We ran r2SCAN+SOC on a neutral Se-on-Sn antisite defect (Se_Sn) (next to 5 S and 1 Se) in W₂Sn₂S₇Se (#8) (36-atom supercell, elemental reference states) (remark: doubtful: it includes the strain energy of another functional's geometry) and found that its defect formation enthalpy ΔH_f is 1.87 eV.
We ran r²SCAN on the neutral Pd vacancy (V_Pd) in IrPd₂Te₆ (#162) (27-atom supercell, elemental reference states) and found that its defect formation enthalpy ΔH_f is 1.49 eV.
We ran PET-OMAD-S (machine-learned potential) on a neutral Ca-on-Au antisite defect (Ca_Au) in CaPtAuAl₂ (#129) (30-atom supercell, elemental reference states) and found that its defect formation enthalpy ΔH_f is 1.54 eV.
When the neutral Sr vacancy (V_Sr) (site 2 of 2) in Sr₃NbAl₂O₉ (#164) (45-atom supercell, elemental reference states) is calculated with r2SCAN-L (remark: doubtful: it includes the strain energy of another functional's geometry), the defect formation enthalpy ΔH_f is 8.82 eV.
When a neutral H interstitial in TiNbCo6 (Fm-3m) (32-atom cell, from the pure elements) is calculated with MACE-MPA-0 (machine-learned potential), the defect formation enthalpy ΔH_f is -0.33 eV.
When a neutral Ag-on-In antisite defect (Ag_In) (next to 3 Ag, 3 Au, 3 In and 2 Ni) in NiAuAgIn₂ (#156) (30-atom supercell, elemental reference states) is calculated with N12 (remark: doubtful: it includes the strain energy of another functional's geometry), the defect formation enthalpy ΔH_f is 0.51 eV.
We ran mBEEF on a neutral Ni-on-Ag antisite defect (Ni_Ag) (site 1 of 2) in PtNi₂Ag₃O₆ (#12) (36-atom supercell, elemental reference states) (remark: doubtful: it includes the strain energy of another functional's geometry) and found that its defect formation enthalpy ΔH_f is 0.15 eV.
We ran WC on a neutral Ta vacancy in TaRu5 (C2/c) (36-atom cell, Ru-rich) (remark: doubtful: it includes the strain energy of another functional's geometry) and found that its defect formation enthalpy ΔH_f is 3.31 eV.
When a neutral Ti vacancy (site 1 of 3) in Hf2Ti3Nb3C4 (P3m1) (48-atom cell, from the pure elements) is calculated with r²SCAN, the defect formation enthalpy ΔH_f is 4.57 eV.
We ran SG4 on a neutral Cd-on-Te antisite defect (Cd_Te) (next to 4 Cd) in Cd₅Zn₃Se₆Te₂ (#160) (48-atom supercell, elemental reference states) (remark: doubtful: it includes the strain energy of another functional's geometry) and found that its defect formation enthalpy ΔH_f is 2.22 eV.
When a neutral N interstitial in Pd12CuSn6 (R-3) (38-atom cell, from the pure elements) is calculated with SevenNet-l3i5 (machine-learned potential), the defect formation enthalpy ΔH_f is 1.67 eV.
When a neutral Au-on-Pd antisite defect (Au_Pd) in Pd₃Au₃Ag (#176) (28-atom supercell, elemental reference states) is calculated with PBEsol, the defect formation enthalpy ΔH_f is -0.11 eV.
We ran r²SCAN on the neutral Ga vacancy (V_Ga) (7-fold site) in Y₃Cu₂Ga₇ (#12) (36-atom supercell, elemental reference states) and found that its defect formation enthalpy ΔH_f is 1.61 eV.
We ran r2SCAN+rVV10 on the neutral Na vacancy (V_Na) (10-fold site) in Na₄CdAs₂ (#166) (28-atom supercell, elemental reference states) (remark: doubtful: it includes the strain energy of another functional's geometry) and found that its defect formation enthalpy ΔH_f is 2.05 eV.
We ran PBEsol on the neutral C vacancy (V_C) (site 2 of 2) in Zr₅NbC₆ (#12) (36-atom supercell, elemental reference states) and found that its defect formation enthalpy ΔH_f is 0.93 eV.
We ran r²SCAN on neutral interstitial Cu (Cuᵢ) in SrCu₂Al₃ (#63) (24-atom supercell, elemental reference states) and found that its defect formation enthalpy ΔH_f is 1.69 eV.
When the neutral Te vacancy (V_Te) (next to 3 Cd and 1 Mg) in Mg₃Cd₃S₄Te₂ (#8) (36-atom supercell, elemental reference states) is calculated with HSE06 (remark: doubtful: it includes the strain energy of another functional's geometry), the defect formation enthalpy ΔH_f is 1.94 eV.
When a neutral Te interstitial in Cd2STe (P3m1) (36-atom cell, from the pure elements) is calculated with r²SCAN, the defect formation enthalpy ΔH_f is 1.48 eV.
We ran HSE06 on a neutral N vacancy (site 4 of 5) in Hf2Nb4CN5 (P3m1) (48-atom cell, from the pure elements) (remark: doubtful: it includes the strain energy of another functional's geometry) and found that its defect formation enthalpy ΔH_f is 3.10 eV.
When a neutral Mn-on-Hf antisite defect (Mn_Hf) (14-fold site) in Hf₃ZrMn₂ (#123) (24-atom supercell, elemental reference states) is calculated with r²SCAN (remark: doubtful), the defect formation enthalpy ΔH_f is 0.41 eV.
When a neutral Si-on-Pt antisite defect (Si_Pt) in PtPdNi₂Si₂ (#99) (24-atom supercell, elemental reference states) is calculated with rVV10 (remark: doubtful: it includes the strain energy of another functional's geometry), the defect formation enthalpy ΔH_f is 2.69 eV.
We ran r2SCAN+SOC on a neutral In-on-Rh antisite defect (In_Rh) in YRhPdIn (#216) (32-atom supercell, elemental reference states) (remark: doubtful: it includes the strain energy of another functional's geometry) and found that its defect formation enthalpy ΔH_f is 0.98 eV.
We ran OFR2 on a neutral Ga-on-Au antisite defect (Ga_Au) in LaAuGa₂ (#166) (32-atom supercell, elemental reference states) (remark: doubtful: it includes the strain energy of another functional's geometry) and found that its defect formation enthalpy ΔH_f is 0.43 eV.
We ran optB86b-vdW on a neutral Ge-on-Sn antisite defect (Ge_Sn) (site 3 of 3) in SnGeTe₂ (#5) (36-atom supercell, elemental reference states) (remark: doubtful: it includes the strain energy of another functional's geometry) and found that its defect formation enthalpy ΔH_f is 0.42 eV.